{"compound": "Pb3Mg3Se5Te", "space_group": "P3m1", "method": "GGA-PBEsol", "remark": "doubtful", "direction-averaged optical dielectric constant": 7.406, "polarization-averaged long-wavelength refractive index": 2.721}
{"compound": "GeSi10C", "space_group": "P3m1", "method": "GGA-PBEsol", "remark": "without LO-TO splitting", "highest-frequency Γ mode without LO–TO splitting [cm⁻¹]": 718}
{"compound": "Mo2SSeTe2", "space_group": "R3m", "system": "(0001)-plane biaxial strain: +1.2%", "method": "r2SCAN+rVV10", "wavenumber of the lowest-lying optical phonon at the Brillouin zone centre (negative if imaginary) [cm⁻¹]": 26.31}
{"compound": "Bi2Ir", "space_group": "Fm-3m", "method": "OFR2", "electronic DOS in a window of about ±0.2 eV centered on the Fermi energy [states/eV per atom]": 0.537, "average vF [10⁵ m/s]": 7.486}
{"compound": "GaAuNi2", "space_group": "P4/mmm", "method": "GGA-PBEsol", "formation energy per atom [eV/atom]": -0.3}
{"compound": "YTiAg4", "space_group": "Cmmm", "system": "on the lattice of YScAg4", "method": "optB88-vdW", "electronic DOS in a window of about ±0.2 eV centered on the Fermi energy [states/eV per atom]": 0.626, "near-EF spin polarization [%]": 25.30, "maximum spin magnetic moment on a single atom [μB]": 0.829}
{"compound": "AgPt2Nb", "space_group": "P4/mmm", "method": "HSE", "electronic DOS in a window of about ±0.2 eV centered on the Fermi energy [states/eV per atom]": 0.565, "average vF [10⁵ m/s]": 4.637}
{"compound": "Ru3Si", "space_group": "Fm-3m", "method": "HSE", "net spin moment [μB/atom]": 1.0}
{"compound": "BiYNa2Te3Se", "space_group": "Pm", "system": "(010)-plane biaxial strain: -2%", "method": "r²SCAN", "total energy per atom referenced to zero strain [meV/atom]": 5.254, "mean biaxial stress (tension positive) [GPa]": -1.411}
{"compound": "Al2Ga2Sr2TeS7", "space_group": "Cm", "method": "r²SCAN", "mean separation ⟨d⟩ between tellurium and its 2 closest neighbors [Å]": 2.589, "mean separation ⟨d⟩ between sulfur and its 2 closest neighbors [Å]": 2.284}
{"compound": "Sc6SiGeC2", "space_group": "Fm-3m", "method": "TPSS", "electronic DOS in a window of about ±0.4 eV centered on the Fermi energy [states/eV per atom]": 0.443, "mixing energy relative to Sc3SiC and Sc3GeC in the Pm-3m structure [meV/atom]": 0.087}
{"compound": "KNaAg2C4N4", "space_group": "P2/m", "system": "at 8 GPa", "method": "PBE0", "wavenumber of the lowest-lying optical phonon at the Brillouin zone centre (negative if imaginary) [cm⁻¹]": 25.75}
{"compound": "CuSi2P3", "space_group": "Cm", "method": "PET-MAD-S 1.6 (machine-learned potential)", "atomic volume [A^3/atom]": 18}
{"compound": "Cd4MgS2Se3", "space_group": "Imm2", "system": "(001)-plane biaxial strain: -3%", "method": "r2SCAN0", "calculated lowest direct band-gap energy E_dir [eV]": 2.863}
{"compound": "AlPt2MgSr", "space_group": "I-4m2", "system": "lattice fixed to that of CaMgPt2Al", "method": "optPBE-vdW", "calculated E_gap [eV]": 0.0}
{"compound": "ZnMgO2", "space_group": "P4/nmm", "system": "-1.5% strain applied along the [100] axis", "method": "r²SCAN", "atomic volume [A^3/atom]": 9}
{"compound": "ReWTeSe3", "space_group": "Pmn2_1", "method": "HSE", "calculated E_gap [eV]": 0.0}
{"compound": "NiCrF6", "space_group": "R-3", "method": "HSE", "atomic volume [A^3/atom]": 12}
{"compound": "Ru2CaSrGe2", "space_group": "P4mm", "method": "r²SCAN", "remark": "doubtful", "phonon-limited basal-plane resistivity at room temperature [uOhm cm]": 45.50, "phonon-limited resistivity along the c axis at room temperature [uOhm cm]": 262.8, "λep": 0.187, "electron mean free path (EMFP) at room temperature [nm]": 8.532}
{"compound": "Ag2SrS2", "space_group": "P-3m1", "method": "HSE", "calculated lowest direct band-gap energy E_dir [eV]": 1.871}
{"compound": "ZnPdZr4", "space_group": "P4/mmm", "method": "r2SCAN+SOC", "calculated E_gap [eV]": 0.0}
{"compound": "Cd2SSe", "space_group": "P6_3mc", "method": "PBE0", "calculated E_gap [eV]": 2.3}
{"compound": "Cs2LiRhF6", "space_group": "P-3m1", "method": "r²SCAN", "wavenumber of the lowest-lying optical phonon at the Brillouin zone centre (negative if imaginary) [cm⁻¹]": 44.12, "direction-averaged optical dielectric constant": 2.414, "polarization-averaged long-wavelength refractive index": 1.554, "signed birefringence (nε − nω)": 0.023}
{"compound": "Al2AgBaSi", "space_group": "Imm2", "method": "SCAN+rVV10", "electronic DOS in a window of about ±0.2 eV centered on the Fermi energy [states/eV per atom]": 0.249}
{"compound": "GaAlFe6Si4", "space_group": "I4/mmm", "method": "AM05", "calculated E_gap [eV]": 0.0}
{"compound": "In3CuSr", "space_group": "I4mm", "method": "WC", "formation energy per atom [eV/atom]": -0.3}
{"compound": "chalcopyrite AlCuTe2", "system": "under biaxial strain of +3% in the (100) plane, other dimensions fixed", "method": "HSE", "calculated lowest direct band-gap energy E_dir [eV]": 1.938, "total energy per atom referenced to zero strain [meV/atom]": 16.84, "mean biaxial stress (tension positive) [GPa]": 3.036, "lab value": "unstrained AlCuTe2 (I-42d): band gap 2.06 eV (approximate)"}
{"compound": "Hf3SiO8", "space_group": "I-42m", "system": "lattice fixed to that of Hf3GeO8", "method": "HSE", "avg. NN distance rNN [Å]": 1.890, "⟨d⟩ from the Si site to its 4 NNs [Å]": 1.667}
{"compound": "MgLi2GeTe4", "space_group": "I-4", "method": "r²SCAN", "atomic volume [A^3/atom]": 32}
{"compound": "AlHg2", "space_group": "Cmmm", "method": "PET-MAD-S 1.6 (machine-learned potential)", "atomic volume [A^3/atom]": 22}
{"compound": "Ta2CoAl3", "space_group": "R-3m", "system": "at 5 GPa", "method": "r²SCAN", "relative change in volume ΔV/V0 [%]": -2.509}
{"compound": "FeNbHf", "space_group": "Imma", "system": "lattice fixed to that of TaNbFe", "method": "r²SCAN", "avg. NN distance rNN [Å]": 2.584, "⟨d⟩ from the Hf site to its 16 NNs [Å]": 3.025}